Crystal	System	Functional	Remark	ΔE_rxn (separated reactants → adsorbed products) [eV]
clean (0001) surface of ruthenium	reaction RuCp2 → C10H9Ru* + H* (by C-H scission; RuCp2 = bis(cyclopentadienyl)ruthenium) at a full inhibitor layer of ethanol (bound by EtOH → C2H5O* + ½ H2; 5.7 per nm²), less one molecule per cell,, 1.57 nm² supercell	r2SCAN+rVV10	not checked against measurements; the inhibitors move aside, over an unknown barrier	-0.41